First-principles data

According to DFT-r2SCAN, IrLaMgZn2 (Imm2) has a bare plasma frequency ωpl of 4.33 eV, a root-mean-square Fermi velocity of 5.81 ×10⁵ m/s, a bulk resistivity × electron mean free path of 16.4 ×10⁻¹⁶ Ω m², a minimum plasma frequency of 4.10 eV, a ħω_p (max) of 4.50 eV and a ρ0λ along the best axis of 14.9 ×10⁻¹⁶ Ω m². According to DFT-r2SCAN, BaO2PPa (P4mm) has a hole effective mass mh* in the (001) plane of 0.56 m_0 and a mh* (∥ c) of 2.7 m_0.